Calculated properties

- underdense amorphous InGaZnO4 of density 4.75 g/cm³, O atom (bonded to 2 In and 1 Zn; 3.81 Å from the defect) at an O vacancy (charge 0; the missing O was bonded to 2 In, 1 Ga and 1 Zn; nearest metals Ga at 2.0 Å, Zn at 2.5 Å, In at 2.6 Å, In at 2.9 Å and Zn at 3.3 Å): r2SCAN meta-GGA (remark: such values missed their lab check; a learned potential made the glass) oxygen-17 quadrupolar coupling C_Q 4.89 MHz, asymmetry ηQ of the quadrupole coupling tensor 0.83